Ga-doped wurtzite Al0.75Sc0.25N with Ga on 16.7% of cation sites, stress-free, single Al28Sc12Ga8N48 special quasirandom structure, collective polarization reversal through the hexagonal-BN-like intermediate; LDA (remark: the same calculation in r2SCAN+rVV10 missed its lab check; real films switch at far lower fields); intrinsic coercive field from the path's steepest slope (forward): 17.2 MV/cm; intrinsic coercive field from the path's steepest slope (backward): 16.8 MV/cm
reaction Rh(cod)(Cp)* → Rh(cyclo[CH2CH2CHCHCH2CHCHCH])(Cp)* + H* on Rh(111) precovered with 7.6 O per nm², 1.57 nm² cell, cod: 1,5-cyclooctadiene; harmonic transition-state theory on optB88-vdW//rev-vdW-DF2 (remark: the same calculation in rev-vdW-DF2 missed its lab check on clean surfaces' barriers; the layer rearranges into a higher form than its reference, and a lower one may exist; the search may have missed a lower arrangement of the layer; may be too fast, as any rise to the separated fragments isn't counted); log10 of the forward rate constant in s⁻¹ (200 °C): 6.6; log10 of the forward rate constant in s⁻¹ (300 °C): 7.8; log10 of the forward rate constant in s⁻¹ (400 °C): 8.7
ZrO2(-111) (monoclinic, hydroxylated, bridging OH at 4.5 nm⁻²), N atom (in C4H12NSi; bonded to 2 C and Si, and to Zr of the surface) of the adsorbed product of the step O-H* + SiH2(NEt2)2 → O-SiH2(NEt2)* + HNEt2, surface coverage 0.75 nm⁻²; r²SCAN ΔSCF on r²SCAN+rVV10 geometries (remark: its lab check passed, but had no case like this; the product may have lower forms); core-level N 1s binding energy (from the vacuum level of the adsorbate-free surface, calibrated to one measured line): 403.54 eV
amorphous InGaZnO4 of low density (5.24 g/cm³), O atom (neighbours Ga at 1.89 Å (which has 4 O), In at 2.05 Å (5 O), In at 2.09 Å (6 O); 3.39 Å from the defect) at interstitial H (charge -1; as H on metal; nearest metals Ga at 1.6 Å, Zn at 2.4 Å, Zn at 2.4 Å, Zn at 2.8 Å and In at 3.0 Å); r²SCAN (remark: such values missed their lab check; a learned potential made the glass; usually not the lowest form at this charge); quadrupole coupling C_Q of ¹⁷O: 5.59 MHz; field-gradient asymmetry η: 0.39